Calculated properties

We ran HSE06 on the (001) surface of Zn2P2S6 in C2/m (ending in 3 S over P, from the bulk band edges) and found that its conduction band minimum below the vacuum level is 3.54 eV. We ran HSE06 on the perovskite TbVO₃ (100) surface in No. 62 (terminated by 2 O over Tb, from the bulk band edges) (remark: 4f levels left out) and found that its conduction band minimum below the vacuum level is 2.56 eV. When the (0001) surface of BiGeTe3 in P-31m (ending in 3 Te over Ge, from the bulk band edges) is calculated with HSE06, the conduction band minimum below the vacuum level is 4.35 eV. We ran HSE06 on the CdSb₂ (110) surface in No. 98 (terminated by half a layer of Cd over 2 Sb, from the bulk band edges) and found that its conduction band minimum below the vacuum level is 4.15 eV. We ran HSE06 on the GaAl₃N₄ (001) surface in No. 6 (terminated by GaN over AlN, from the bulk band edges) and found that its conduction band minimum below the vacuum level is 1.81 eV. When the CaAgGe₂O₆ (010) surface in No. 15 (terminated by 2 O over Ag, from the bulk band edges) is calculated with HSE06, the conduction band minimum below the vacuum level is 5.47 eV. We ran r2SCAN on the tetragonal perovskite SrTaO₂N (110) surface (terminated by Sr₂O₂ over O, from the bulk band edges) and found that its conduction band minimum below the vacuum level is 0.90 eV. When the LaBiOSe₂ (001) surface in No. 129 (terminated by Se over Bi, from the bulk band edges) is calculated with HSE06, the conduction band minimum below the vacuum level is 4.70 eV. When the (10-10) surface of Na2TiF6 in P321 (ending in F over F, from the bulk band edges) is calculated with HSE06, the conduction band minimum below the vacuum level is 3.85 eV. We ran HSE06 on the FeSi₆₄ (100) surface in No. 215 (terminated by 8 Si over 8 Si, 8 Si, 8 Si, 8 Si, 8 Si and FeSi₈, from the bulk band edges) and found that its conduction band minimum below the vacuum level is 4.30 eV. We ran r2SCAN+U on the (010) surface of BaCrF5 in P212121 (ending in F over 2 F, from the bulk band edges) and found that its conduction band minimum below the vacuum level is 2.89 eV. When the ScVO₂(SeO₃)₂ (010) surface in No. 14 (terminated by O over Sc, from the bulk band edges) is calculated with HSE06, the conduction band minimum below the vacuum level is 3.65 eV.